Crystal, Symmetry, Functional, G-modulus [GPa], Young's modulus [GPa]
Ag₁₆In₁₅PtSe₈Te₂₄, P1, r2SCAN+rVV10, 13, 36
Bi₂CaRh, P4/nmm, r2SCAN+rVV10, 27, 68
Mg3MoO6, R-3, r2SCAN+U, 72, 185
DyLi₃Pd₈Sn₄, Pm3̄m, r2SCAN, 37, 100
La₄O₁₈RhSi₅, P1, r2SCAN, 34, 89
O₅SiW, Pnma, r2SCAN, 72, 188
La₂Ru₂Y₃, C2/m, r2SCAN, 23, 60
L21 Cu₂GaSc, -, r2SCAN, 46, 122
AlRh₂Sc₆, Immm, r2SCAN, 34, 90
SrTaO2N, P4/mmm, r2SCAN+rVV10, 138, 342
Mg6Ni16Ge7, Fm-3m, r2SCAN, 66, 172
Al₄As₃CdPSe, R3m, r2SCAN, 38, 97
ordered CdGeSb₀.₅P₁.₅, C2, r2SCAN+rVV10, 33, 86
IrMoTi₃, Cmcm, r2SCAN, 87, 225
Mn₃Ni₅, P4/mmm, r2SCAN, 97, 245
Ta2NbB4, Immm, r2SCAN, 224, 538